Computed values

bare, unpassivated amorphous Al2O3, surface Al atom (bonded to 2 O, and to F and C of the adsorbate; 0.1 Å above the adsorbate-free surface's top heavy atom) beside reacted CF2 (split into CF (on Al and O) and F (on Al)), coverage 0.90 per nm² by HSE06 ΔSCF on r2SCAN+rVV10 geometries (remark: its lab check passed, but had no case like this; one small patch, and a learned potential made the glass; other products may be lower) → Al 2p3/2 BE shift from the substrate signal -0.48 eV
HfO2/SiO2 on Si0.75Ge0.25(001) strained to Si, Si atom (bonded to 1 O at 1.69 Å, 1 S at 2.04 Å, 1 Si at 2.31 Å and 1 Ge at 2.32 Å; bonded to the added S; 0.7 Å into the Si0.75Ge0.25 from the Si0.75Ge0.25/SiO2 interface at the channel's upper face) at a Si dangling bond (backed by one Ge, one O and one Si) with added S (charge -1; 0.2 Å into the Si0.75Ge0.25 from the Si0.75Ge0.25/SiO2 interface at the channel's upper face) in a stack by PBEsol ΔSCF on HSE06 geometries (remark: atoms' shifts narrowly missed their lab check; one small model of the interface; the alloy is an ordered stand-in; the frozen core made Si's shifts 12% too large in test molecules) → Si 2p binding energy minus its average over interior sites of the Si0.75Ge0.25 without the defect 0.29 eV, Si 2p core-level shift in the initial-state approximation, relative to the average for atoms inside the Si0.75Ge0.25 in the absence of the defect -0.14 eV, total Si 2p BE shift minus its initial-state part (ref. mean line inside defect-free Si0.75Ge0.25) 0.43 eV
c-In2O3, Bi at the In position (Bi(In)), charge +1, spin 1/2, on the In site with 6 O at a mean 2.19 Å, about C2 symmetry, nucleus: O with 3 In at 2.16 to 2.25 Å and 1 Bi at 2.25 Å, 2.25 Å from the atom with the most spin, mean of 2 alike by HSE → l = 1 component of the spin population in the atom's PAW sphere 0.099 electrons
the reaction Pt(cyclo[CH2CH2CHCHCH2CHCHCH])(CH3)2* → Pt(CH3)2* + cyclo[CH2CH2CHCHCH2CHCHCH]* on Pt(111) by rev-vdW-DF2 (remark: this method missed its lab check; an adsorbate's ring lies on the surface, and has nearly left its metal) → intrinsic activation energy of the surface step, from the adsorbed reactant 0.63 eV